Simulation summary

Crystal	Symmetry	Method	Result
VCrAlC	#187	r2SCAN	3d orbital population per V atom (occupied states) 3.9; vanadium 3d band centre (filled states only, Fermi level at zero) -2.63 eV; 3d orbital population per Cr atom (occupied states) 5.1; chromium 3d band centre (filled states only, Fermi level at zero) -2.68 eV; 3p orbital population per Al atom (occupied states) 2.3; aluminum 3p band centre (filled states only, Fermi level at zero) -3.62 eV
LiInSnCl₄	#11	r2SCAN+rVV10	3p orbital population per Cl atom (occupied states) 5.5; occupied Cl 3p band center relative to the valence band maximum -2.71 eV
BiSnF₅	#15	r2SCAN	5p orbital population per Sn atom (occupied states) 0.8; occupied Sn 5p band center relative to the valence band maximum -3.31 eV; 2p orbital population per F atom (occupied states) 5.6; occupied F 2p band center relative to the valence band maximum -3.89 eV
NaZnSiO₃(OH)	#19	r2SCAN	2p orbital population per O atom (occupied states) 5.2; occupied O 2p band center relative to the valence band maximum -2.66 eV
C₁₇H₁₈N₂O₂	#2	r2SCAN+rVV10	2p orbital population per N atom (occupied states) 3.4; occupied N 2p band center relative to the valence band maximum -5.48 eV
KAgMgCl₆	#5	r2SCAN+rVV10	3p orbital population per K atom (occupied states) 6.0; occupied K 3p band center relative to the valence band maximum -11.49 eV; 4d orbital population per Ag atom (occupied states) 9.3; occupied Ag 4d band center relative to the valence band maximum -4.06 eV; 3p orbital population per Cl atom (occupied states) 5.6; occupied Cl 3p band center relative to the valence band maximum -1.73 eV
C₁₁H₉NO₂	#2	r2SCAN+rVV10	2p orbital population per N atom (occupied states) 3.6; occupied N 2p band center relative to the valence band maximum -4.24 eV
Ti₄AlC₂Sb	#187	r2SCAN	3d orbital population per Ti atom (occupied states) 2.9; titanium 3d band centre (filled states only, Fermi level at zero) -2.52 eV; 3p orbital population per Al atom (occupied states) 2.3; aluminum 3p band centre (filled states only, Fermi level at zero) -2.45 eV; 2p orbital population per C atom (occupied states) 3.4; carbon 2p band centre (filled states only, Fermi level at zero) -3.63 eV
Hf₃Ni₅	#63	r2SCAN	5d orbital population per Hf atom (occupied states) 3.1; hafnium 5d band centre (filled states only, Fermi level at zero) -2.75 eV; 3d orbital population per Ni atom (occupied states) 8.8; nickel 3d band centre (filled states only, Fermi level at zero) -2.36 eV
C10H12Br7Mo3S8	P-1	r2SCAN+rVV10	4d orbital population per Mo atom (occupied states) 5.1; occupied Mo 4d band center relative to the valence band maximum -2.52 eV; 2p orbital population per C atom (occupied states) 3.2; 1s orbital population per H atom (occupied states) 0.6; occupied H 1s band center relative to the valence band maximum -6.01 eV; 3p orbital population per S atom (occupied states) 3.9
NiSiAsO	P4/nmm	r2SCAN	4p orbital population per As atom (occupied states) 3.5; arsenic 4p band centre (filled states only, Fermi level at zero) -3.74 eV; 2p orbital population per O atom (occupied states) 4.7; oxygen 2p band centre (filled states only, Fermi level at zero) -7.56 eV
AgNiS4	P2/c	r2SCAN	4d orbital population per Ag atom (occupied states) 9.8; silver 4d band centre (filled states only, Fermi level at zero) -3.72 eV; 3d orbital population per Ni atom (occupied states) 8.7; nickel 3d band centre (filled states only, Fermi level at zero) -1.74 eV; 3p orbital population per S atom (occupied states) 4.4; sulfur 3p band centre (filled states only, Fermi level at zero) -3.87 eV
Ba₆IrN	#12	r2SCAN+rVV10	5p orbital population per Ba atom (occupied states) 6.0; barium 5p band centre (filled states only, Fermi level at zero) -14.06 eV; 5d orbital population per Ir atom (occupied states) 8.9; iridium 5d band centre (filled states only, Fermi level at zero) -1.97 eV; 2p orbital population per N atom (occupied states) 4.7; nitrogen 2p band centre (filled states only, Fermi level at zero) -1.89 eV
CsPrSiTe₄	#11	r2SCAN+rVV10	5p orbital population per Cs atom (occupied states) 6.0; occupied Cs 5p band center relative to the valence band maximum -8.62 eV; 5d orbital population per Pr atom (occupied states) 1.9; 3p orbital population per Si atom (occupied states) 2.5; 5s orbital population per Te atom (occupied states) 1.8; occupied Te 5s band center relative to the valence band maximum -10.54 eV
TaNbCr4	F-43m	r2SCAN	5d orbital population per Ta atom (occupied states) 3.9; tantalum 5d band centre (filled states only, Fermi level at zero) -2.44 eV; 4d orbital population per Nb atom (occupied states) 4.2; niobium 4d band centre (filled states only, Fermi level at zero) -2.47 eV; 3d orbital population per Cr atom (occupied states) 5.2; chromium 3d band centre (filled states only, Fermi level at zero) -2.18 eV
Zr3FeGe2	Pnma	r2SCAN	4p orbital population per Ge atom (occupied states) 3.2; germanium 4p band centre (filled states only, Fermi level at zero) -2.96 eV